Calculated properties

1. Sc5Ag4Li (P4/mmm, tetragonal): GGA-PBEsol DOS near EF (about ±0.2 eV) 0.973 states/eV per atom
2. Ge2Si11C (Imm2, orthorhombic), ε_biax = +0.8% in the (100) plane: r2SCAN meta-GGA atomic volume 19 Å³ per atom
3. Sr2In2S5 (Ima2, orthorhombic): r2SCAN+rVV10 calculated VBM–CBM gap 1.0 eV
4. Fe3GaSn2 (P6/mmm, hexagonal): TASK (remark: not the ground state) magnetic moment per atom 1.2 μB per atom
5. BiInOS2 (P4/nmm, tetragonal): HSE06+D3(BJ) calculated minimum direct energy gap 2.360 eV
6. Ba2Ir3O8 (C2/m, monoclinic), ε_biax = +1.2% in the (001) plane: GGA-PBEsol (remark: doubtful: the average over energy may be far from the value at the Fermi level itself, and can even change the other way) DOS near EF (about ±0.4 eV) 0.469 states/eV per atom
7. beta-mercury sulfide (F-43m, cubic), (001)-plane biaxial strain: +1.5%, cell clamped out of plane: r2SCAN meta-GGA ⟨dNN⟩ 2.597 Å, min. Hg–1NN distance 2.597 Å, d_max from Hg to its first coordination shell 2.597 Å
8. chalcopyrite cadmium tin arsenide (I-42d, tetragonal), ε_biax = +3% in the (001) plane: AM05 atomic volume 29 Å³ per atom